Calculations on CoIn2 (P-1) with r2SCAN yield a density of states at the Fermi level of 0.48 per eV per atom.
With r2SCAN, we obtain for ZrRhPdIn (F-43m, no. 216) a density of states at the Fermi level of 0.65 per eV per atom.
With r2SCAN, we obtain for Nb4N5 (I4/m, no. 87) a density of states at the Fermi level of 0.20 per eV per atom.
Calculations on CaZr5N6 (C2/m, no. 12) with r2SCAN yield a density of states at the Fermi level of 0.26 per eV per atom.
Calculations on Sc5Pt2Te2 (Cmce, no. 64) with r2SCAN yield a density of states at the Fermi level of 0.61 per eV per atom.
With r2SCAN, we obtain for Sr2Zn4Ga3Ge (P-4m2, no. 115) a density of states at the Fermi level of 0.36 per eV per atom.
With r2SCAN, we obtain for NbMoMn4 (F-43m, no. 216) a density of states at the Fermi level of 1.15 per eV per atom.
Calculations on Cu2MnSbO4 (P-3m1, no. 164) with r2SCAN+U yield a density of states at the Fermi level of 0.27 per eV per atom.
With r2SCAN, we obtain for Y2IrSn2 (C2/m) a density of states at the Fermi level of 0.44 per eV per atom.
Calculations on V4ZnAlN2 (P-6m2, no. 187) with r2SCAN yield a density of states at the Fermi level of 0.40 per eV per atom.
Calculations on Ba2Pd4In3Sn (P-4m2, no. 115) with r2SCAN yield a density of states at the Fermi level of 0.51 per eV per atom.
With r2SCAN+rVV10, we obtain for Y5SnSe5 (C2/m) a density of states at the Fermi level of 0.20 per eV per atom.